Computed values

Within r2SCAN+rVV10, a (11-1) slab of LuAM (Lu4Al2O9) is found to have a surface energy of 1.62 J m⁻².

the YGa3N4(010) surface (#8) was studied in DFT-r2SCAN, where its surface energy equals 1.06 J m⁻².

Within r2SCAN+rVV10, the Ag2HgGeTe4(105) surface (#121) (remark: perhaps lowered by a distortion) is found to have a surface energy of 0.40 J m⁻².

Within DFT-r2SCAN, the (211) surface of Be2GeSiP4 (I-4) is found to have a surface energy of 1.28 J m⁻².